Formula  Symmetry  Theory  Remark  ΔE_mix vs. I-4 HfZrTi2O8 and I-4 HfZrGe2O8 [meV/atom]
HfZrTiGeO8  I-4  r²SCAN  doubtful: it includes the strain energy of another functional's geometry  -7.792